First-principles data

Compound & Space group & Functional & Density of states within about 0.4 eV of the Fermi energy [states/eV per atom] \\
\hline
Ta$_2$NbRu$_6$Pt$_3$ & No. 12 & hybrid DFT (HSE06) & 0.473 \\